First-principles data

Within DD-r2SCAN, As-site Se paired with a missing As atom in zinc-blende GaAs (F4̄3m) (net spin 1 μB at charge -1 and 0 μB at charge -2, in a metastable form at charge -1) (remark: one charge is never the lowest (negative U); the same atoms are lower as another defect; it has rearranged away from the named sites; such values missed their lab check) is found to have an Eem for electron capture at q = -1 (vertical, if radiative) of 0.60 eV, an optical ionization energy (vertical) for electron detrapping from charge -2 of 0.84 eV, a vertical luminescence energy for valence-band hole capture, initial defect charge -2 of 0.51 eV and a vertical photoionization energy for hole emission from charge state -1 of 0.75 eV.

H in an interstitial position in zinc-blende BN (net spin 0 μB at charge +1 and 1 μB at charge 0) was studied in DFT-r2SCAN (remark: such values missed their lab check), where its energy released on relaxing charge state +1 from the equilibrium geometry of charge state 0 to its own equals 0.72 eV, its SHR in charge state +1, from the geometry of charge state 0 equals 7.2, its effective vibrational energy ħΩ of the charge +1 state along the +1/0 configuration coordinate equals 90 meV, its energy released on relaxing charge state 0 from the equilibrium geometry of charge state +1 to its own equals 0.94 eV, its SHR in charge state 0, from the geometry of charge state +1 equals 8.1 and its effective vibrational energy ħΩ of the charge 0 state along the +1/0 configuration coordinate equals 111 meV.